Simulation summary

PBEsol+SOC predicts that the (11-20) surface of SmTlSe2 [R-3m] (4.2 Å film) has a near-Fermi-level density of states (DOS, window half-width ≈ 0.2 eV) of 2.383 states/eV per atom, a largest on-site spin moment of 5.222 Bohr magnetons and a magnitude of the largest atomic orbital magnetic moment of 2.090 Bohr magnetons.

PET-MAD-S 1.6+D3(BJ) (machine-learned potential) predicts that a sheet of BiSeBr [P63mc] (2 layers) has an energy of cleavage of 0.29 J/m2.